PbGaBO4 (space group Pnma, No. 62), germanium on the gallium site (GeGa), 1 in 4
functional: HSE06
remark: doubtful: it includes the strain energy of another functional's geometry
energy of substitution: 2.33 eV

Mg5Ag2Zn (space group Pbam), Li substituting for Zn, 1 in 4
functional: HSE06
energy of substitution: -0.09 eV

Hf2GaC (space group P6_3/mmc, No. 194), zinc on the gallium site (ZnGa), 1 in 8
functional: optB88-vdW
remark: doubtful: it includes the strain energy of another functional's geometry
energy of substitution: 0.86 eV

Ga3Al2BAs6 (space group P1, No. 1), mercury on the aluminum site (HgAl) (site 1 of 2), 1 in 4
functional: PBEsol
energy of substitution: 1.65 eV

Pd3Sn2S2 (space group I213), Te substituting for S, 1 in 8
functional: LDA
remark: doubtful: it includes the strain energy of another functional's geometry
energy of substitution: 1.21 eV

Ta4MoSe10 (space group Cm, No. 8), antimony on the tantalum site (SbTa) (site 3 of 4), 1 in 12
functional: HSE06+D3(BJ)
remark: doubtful: the cell isn't fully relaxed
energy of substitution: 4.10 eV

stannite Cu2CdSiTe4 (space group I-42m), B substituting for Cu, 1 in 8
functional: HSE06
remark: doubtful: it includes the strain energy of another functional's geometry
energy of substitution: 4.71 eV

Ba2ZnBi2 (space group C2/c, No. 15), sulfur on the bismuth site (SBi), 1 in 12
functional: PET-MAD-S 1.6 (machine-learned potential)
energy of substitution: -1.33 eV

Cd5ZnSe5Te (space group P1, No. 1), arsenic on the selenium site (AsSe) (site 2 of 5), 1 in 10
functional: LAK
remark: doubtful: it includes the strain energy of another functional's geometry
energy of substitution: 2.26 eV

ordered In0.2Ga0.8N (space group Imm2, No. 44), phosphorus on the nitrogen site (PN) (next to 2 Ga and 2 In), 1 in 15
functional: r2SCAN
energy of substitution: 1.88 eV

Ag2SiTe3 (space group Cm, No. 8), gold on the silver site (AuAg), 1 in 12
functional: r2SCAN
energy of substitution: 0.31 eV

In7As2Sb5 (space group P1, No. 1), selenium on the arsenic site (SeAs) (site 2 of 2), 1 in 4
functional: PBEsol
remark: doubtful
energy of substitution: -0.27 eV